Calculated properties

crystal	space group	case	functional	remark	vibration angle of the defect's B atom with respect to the c-axis [°]
wurtzite GaN	P63mc	B on Ga's site next to Mn on Ga's site, charge -1, C1 symmetry, local vibrational mode: the 2nd highest of 7	r2SCAN meta-GGA	may lie within the host's longitudinal optical band	38